Computed values

When magnesium replacing gallium (Mg<sub>Ga</sub>) in monoclinic Ga<sub>2</sub>O<sub>3</sub> (charge state -1, at the Ga site coordinated by 6 O at 1.94–2.07 Å) is calculated with DFT-r2SCAN (remark: such values missed their lab check, which had only other elements), the initial-state Ga 2p binding-energy shift from the perfect crystal (mean over 2 atoms 3.0 Å from the defect's centre) is -0.50 eV, the initial-state Ga 2p binding-energy shift from the perfect crystal (mean over 2 atoms 3.1 Å from the defect's centre) is -0.44 eV, the initial-state Ga 2p binding-energy shift from the perfect crystal (mean over 4 atoms 3.3 Å from the defect's centre, the lower in value of 2 sorts there) is -0.46 eV and the initial-state Ga 2p binding-energy shift from the perfect crystal (one atom 3.3 Å from the defect's centre, the higher in value of 2 sorts there) is -0.38 eV. We ran DFT-r2SCAN on interstitial N in wurtzite GaN (P63mc) (charge +3) (remark: such values missed their lab check, which had only other elements) and found that its initial-state Ga 2p binding-energy shift from the perfect crystal (one atom 2.3 Å from the defect's centre) is 1.85 eV, its initial-state Ga 2p binding-energy shift from the perfect crystal (mean over 2 atoms 2.5 Å from the defect's centre) is 2.13 eV, its initial-state Ga 2p binding-energy shift from the perfect crystal (mean over 2 atoms 3.0 Å from the defect's centre) is 1.02 eV, its initial-state Ga 2p binding-energy shift from the perfect crystal (one atom 3.2 Å from the defect's centre) is 1.87 eV and its initial-state Ga 2p binding-energy shift from the perfect crystal (one atom 3.3 Å from the defect's centre) is 1.05 eV. We ran DFT-r2SCAN on lithium replacing zinc (Li<sub>Zn</sub>) in monoclinic InGaZnO<sub>4</sub> (P2/m, monoclinic) (-1 charge state, Ga and Zn arranged in ordered rows) (remark: such values missed their lab check, which had only other elements) and found that its initial-state Ga 2p binding-energy shift from the perfect crystal (mean over 2 atoms 3.1 Å from the defect's centre) is -0.49 eV, its initial-state Zn 2p binding-energy shift from the perfect crystal (one atom 3.2 Å from the defect's centre) is -0.46 eV, its initial-state Zn 2p binding-energy shift from the perfect crystal (mean over 2 atoms 3.3 Å from the defect's centre) is -0.35 eV, its initial-state Ga 2p binding-energy shift from the perfect crystal (mean over 4 atoms 3.3 Å from the defect's centre) is -0.39 eV and its initial-state In 3d binding-energy shift from the perfect crystal (one atom 3.5 Å from the defect's centre) is -0.34 eV. When interstitial H next to interstitial H in zinc-blende GaAs (F-43m) (charge 0) is calculated with DFT-r2SCAN (remark: such values missed their lab check, which had only other elements; one k-point can split like atoms by about 0.3 eV), the initial-state Ga 2p binding-energy shift from the perfect crystal (mean over 4 atoms 2.5 Å from the defect's centre) is 0.04 eV and the initial-state Ga 2p binding-energy shift from the perfect crystal (mean over 4 atoms 4.7 Å from the defect's centre) is 0.00 eV. When N on P's site in zinc-blende GaP (F-43m) (charge 0) is calculated with DFT-r2SCAN (remark: such values missed their lab check, which had only other elements), the initial-state Ga 2p binding-energy shift from the perfect crystal (mean over 4 atoms 2.1 Å from the defect's centre) is 0.43 eV, the initial-state P 2p binding-energy shift from the perfect crystal (mean over 11 atoms 3.8 Å from the defect's centre) is 0.00 eV, the initial-state Ga 2p binding-energy shift from the perfect crystal (mean over 4 atoms 4.5 Å from the defect's centre) is -0.08 eV and the initial-state P 2p binding-energy shift from the perfect crystal (one atom 5.4 Å from the defect's centre) is -0.04 eV. When a vacancy of In next to interstitial H in CuAu-I ordered InGaAs2 (P-4m2) (In and Ga in alternate (001) planes (the real alloy is mostly random), charge -2) is calculated with DFT-r2SCAN (remark: such values missed their lab check, which had only other elements; one k-point can split like atoms by about 0.3 eV), the initial-state Ga 2p binding-energy shift from the perfect crystal (mean over 2 atoms 3.7 Å from the defect's centre) is -0.34 eV, the initial-state In 3d binding-energy shift from the perfect crystal (one atom 3.7 Å from the defect's centre) is -0.28 eV, the initial-state Ga 2p binding-energy shift from the perfect crystal (mean over 2 atoms 4.0 Å from the defect's centre) is -0.55 eV, the initial-state In 3d binding-energy shift from the perfect crystal (mean over 2 atoms 4.0 Å from the defect's centre) is -0.49 eV, the initial-state Ga 2p binding-energy shift from the perfect crystal (mean over 2 atoms 4.2 Å from the defect's centre) is -0.56 eV and the initial-state In 3d binding-energy shift from the perfect crystal (one atom 4.4 Å from the defect's centre) is -0.50 eV.